DFT results

[r2SCAN+rVV10] TiN(001) on SrHfO3(001) (orthorhombic perovskite structure): interfacial spacing d = 2.07 Å
[r2SCAN+rVV10] Ru(0001)/baddeleyite-type HfO2(111) interface: interfacial spacing d = 1.75 Å